Calculated properties

Tl₂PtBr₄ in I4/mmm, tetragonal, gap: HSE06, wavelength: 589, thickness: 500 by r²SCAN with independent particles and HSE06's gap -> ε∞ (IPA) 4.38
Rb₄Hg₃Sn₃F₁₈ in C2/m, monoclinic by r²SCAN+rVV10 with independent particles and HSE06's gap -> ε∞ (IPA) 2.90, spread in the absorption edge across light polarizations 2.23 eV, abs. coeff. (589 nm) 0.00 per μm